Simulation summary

- LaBiO2Br2 (#99): GGA-PBEsol volume 20.6 Å³/atom
- VNbO5 (P4/nmm): rVV10 bulk modulus 70 GPa
- Ga4SiGeSe2 (#82): HSE06 hole mass (harmonic mean over directions) 0.181 m_e, shear modulus (Hill average) 36.42 GPa, Young's modulus (Hill average) 90.99 GPa, highest zone-centre vibration of the computed cell 395.9 cm⁻¹, energy of mixing from Ga2SiSe and Ga2GeSe in the I-42d structure 0.437 meV/atom, Poisson's ratio (Hill average) 0.249
- FrCuO2 (Cmcm): r²SCAN (remark: doubtful) mean electron effective mass 1.59 m_e
- Cu3C (#167): MACE-MPA-0 (machine-learned potential) shear modulus (Hill average) 30.48 GPa, Young's modulus (Hill average) 81.45 GPa, elastic constant C11 112.5 GPa, elastic constant C12 58.14 GPa, elastic constant C13 70.63 GPa, elastic constant C33 126.7 GPa
- Cu2AlBSe4 (I-4), -1.5% uniaxial strain along [001]: evGW0@PBEsol computed band gap 2.35 eV
- Cd2Mn3SSe4 (#160), lattice parameters set to Cd2Zn3SSe4 values: HSE06 computed band gap 1.44 eV
- Hf2CN (#129): r²SCAN formation energy -1.57 eV/atom